DFT results

ZrTiCo2 (P4/mmm) was studied in DFT (r2SCAN), where its worst-axis ρ_0λ equals 14.5 ×10⁻¹⁶ Ω m² and its degree of transport spin polarisation equals 41 %.
SrLaIr₂Ga₂ (P-3m1) was studied in DFT (r2SCAN), where its worst-axis ρ_0λ equals 26.1 ×10⁻¹⁶ Ω m².
MnPd4Au3 (I4/mmm) was studied in DFT (r2SCAN), where its worst-axis ρ_0λ equals 16.0 ×10⁻¹⁶ Ω m² and its degree of transport spin polarisation equals 40 %.
Within DFT (r2SCAN), Ti₂Mn₄Ge₃C₃ (C2/c) is found to have a worst-axis ρ_0λ of 36.9 ×10⁻¹⁶ Ω m².